Computed values

When Cd2MnSiO6 (space group Fm-3m) is calculated with MACE-MPA-0 (machine-learned potential) (remark: not the ground state; without LO-TO splitting), the highest Γ-point phonon frequency is 752 cm-1. When GaAlN2 (space group P3m1) (-2.4% (11-20) biaxial strain) is calculated with PBE (remark: without LO-TO splitting), the highest Γ-point phonon frequency is 782 cm-1. When Si2GeSn (space group P-4m2) (under biaxial strain of +2% in the (001) plane, other dimensions fixed) is calculated with PBEsol (remark: without LO-TO splitting), the highest Γ-point phonon frequency is 355 cm-1. We ran SevenNet-0 (machine-learned potential) on HfTiW2Si4 (space group Pmm2) (remark: without LO-TO splitting) and found that its highest Γ-point phonon frequency is 430 cm-1.